Computed values

| crystal | symmetry | system | functional | remark | substitutional energy [eV] |
|---|---|---|---|---|---|
| CaPbMo2O8 | I-4 | tantalum on the molybdenum site (site 1 of 2), substituted fraction x = 1/4 | PET-MAD-S 1.6 (machine-learned potential) | - | -0.9 |
| ordered MoS1.5Se0.5 | P3m1 | chlorine on the sulfur site (site 1 of 3), substituted fraction x = 1/12 | PET-OMAD-S+D3(BJ) (machine-learned potential) | - | 0.8 |
| H4FeMnO4 | P2/m | Al substituting for Mn, 1 in 4 | r²SCAN+rVV10 | not the ground state; doubtful: it includes the strain energy of another functional's geometry | -1.3 |
| CoCuAl2 | P4/mmm | zinc on the aluminum site, substituted fraction x = 1/16 | GGA-PBEsol | doubtful: the cells may be in different spin or electronic states, so their differences needn't come from the stated change | 0.7 |
| GaBP2 | R3m | Zn substituting for Ga, 1 in 7 | PBEsol+D3 | doubtful: it includes the strain energy of another functional's geometry | 0.3 |
| ordered Si0.5Sn0.5 | P3m1 | arsenic on the tin site (site 4 of 6), substituted fraction x = 1/18 | GGA-PBEsol | - | 0.4 |
| In2GaN3 | P3m1 | cadmium on the gallium site (site 1 of 2), substituted fraction x = 1/6 | PET-OMat-S (machine-learned potential) | - | 2.0 |
| B2Al3P4As | R3m | germanium on the phosphorus site (site 2 of 4), substituted fraction x = 1/16 | r²SCAN+D3(BJ) | doubtful | 0.9 |